| crystal | space group | case | functional | remark | result |
|---|---|---|---|---|---|
| α-alumina | R-3c | C substitutional on O adjacent to a C substitutional on Al (C_O–C_Al), charge 0, spin 1/2, about C1 symmetry, nucleus: O with 4 Al at 1.86 to 1.98 Å, 2.78 Å from the atom with the most spin | r2SCAN on HSE06 geometries | in a test radical the isotropic part was over 25% off the all-electron value | a_iso(¹⁷O) -17.5 MHz; ¹⁷O anisotropic hfi parameter (A∥ − a)/2 -6.49 MHz |
| monoclinic hafnium oxide | - | Ti substitutional on Hf adjacent to a Sc substitutional on Hf (Ti_Hf–Sc_Hf), charge 0, spin 1/2, about C1 symmetry, nucleus: O with 3 Hf at 2.05 to 2.20 Å, 2.6 Å from the atom with the most spin | PBEsol on HSE06 geometries | a lower, rearranged state exists | a_iso(¹⁷O) -10.5 MHz; ¹⁷O anisotropic hfi parameter (A∥ − a)/2 -17.2 MHz; electric quadrupole interaction constant eQV_zz/h of O-17 -1.93 MHz; spin density integrated over the atom's Voronoi cell 0.111 electrons |
| m-zirconia | - | Ti substitutional on Zr adjacent to a N substitutional on O (Ti_Zr–N_O), charge +2, spin 1/2, on the O site with 3 Zr at a mean 2.09 Å, about C1 symmetry, nucleus: O with 1 N at 1.36 Å, 2 Zr at 2.26 to 2.28 Å and 1 Ti at 2.28 Å, 1.36 Å from the atom with the most spin | DFT-HSE06 | - | a_iso(¹⁷O) -11.7 MHz; ¹⁷O anisotropic hfi parameter (A∥ − a)/2 -21.1 MHz; electric quadrupole interaction constant eQV_zz/h of O-17 -11.2 MHz; nuclear quadrupole coupling asymmetry η 0.41; spin density integrated over the atom's Voronoi cell 0.121 electrons; atomic s spin population ρs (PAW sphere) 0.002 electrons |